DFT results

At the r²SCAN+rVV10 level, Ca₂P₂S₆ (R3̄) shows an elastic constant C15 of 3.8 GPa.
At the r²SCAN shifted to the HSE06 gap level, CaO₈Se₂U (P1̄) shows a 589 nm refractive index for polarization 22° off the c-axis of 1.86, a refractive index at 589 nm for light polarized at 22° to a of 1.91 and an index of refraction at 18° to the b-axis for a wavelength of 589 nm of 1.95.
According to DFT-r2SCAN, OsScTcW (F4̄3m) has a D(EF) with spin-orbit interaction of 0.18 per eV per atom.
According to r²SCAN shifted to the HSE06 gap, F₁₀Hg₃Rb₄ (I4/mmm) has a direct absorption edge (α = 1 μm⁻¹) of 5.03 eV, a calculated onset energy in excess of the band gap Eg of 2.33 eV, a direct absorption edge (α = 10 μm⁻¹) of 5.32 eV, an α at 589 nm (direct transitions only) of 0.00 per μm and an ideal solar cell efficiency for a 0.5 μm thick absorber with direct absorption only of 0.0 %.
At the DFT-r2SCAN level, Sr3ZnTc2O9 (P-3m1) shows a dNN(Tc–O) of 1.90 angstrom, a dNN(Zn–O) of 2.05 angstrom and a dNN(Sr–O) of 2.75 angstrom.
According to DFT-r2SCAN, As₄CoPd (P2/m) has an elastic constant C46 of -12.3 GPa.
According to r²SCAN+U, Ba₃IrMn₂O₉ (R3̄m) has a calculated Eg^dir of 0.34 eV.
According to r²SCAN+rVV10, Tl6MgI2Br6 (Fm-3m) has a Tl-site Vzz of 11.2 ×10²¹ V/m², a quadrupole asymmetry parameter for thallium of 0.87, a Mg-site Vzz of 0.00 ×10²¹ V/m², an I-site Vzz of 0.00 ×10²¹ V/m², a Br-site Vzz of 4.58 ×10²¹ V/m² and a quadrupole asymmetry parameter for bromine of 0.00.
At the r²SCAN+rVV10 level, C8H12ClNO6 (P-1) shows an average net Bader charge per C atom of 0.16 e, an average net Bader charge per H atom of 0.26 e, an average net Bader charge per O atom of -1.11 e, an average net Bader charge per N atom of -1.12 e and an average net Bader charge per Cl atom of 3.32 e.
At the r²SCAN+rVV10 level, BaPd₂Sr₂ (Cmc2₁) shows a perceptual lightness L* of 73, an a* of -1, a color parameter b* of 4 and a C* value in CIELAB color space of 4.
According to r²SCAN shifted to the HSE06 gap, RaHf(PO4)2 (C2/m) has an index of refraction for b-polarized light (589 nm) of 1.66, a refractive index at 589 nm for light polarized at 31° to a of 1.67 and a 589 nm refractive index for polarization 35° off the c-axis of 1.70.
According to DFT-r2SCAN, PdAu7In4 (P-1) has a Pd-site Vzz of -4.67 ×10²¹ V/m², a quadrupole asymmetry parameter for palladium of 0.41, a size of the Pd NMR quadrupolar coupling CQ of 74.5 MHz and a highest ν_NQR(Pd) of 21.7 MHz.